## NV⁻ in 3C-SiC with side Ge at (−2, −2, 0)% strain, 2.24% ¹³C and 2% ²⁹Si
r2SCAN broken-symmetry total energies results
energy of the singlet state above the triplet: 0.20 eV

## NV⁻ in diamond at (−0.3, −0.3, +1)% strain
r2SCAN with broken-symmetry determinants results
energy of the singlet state above the triplet: 0.30 eV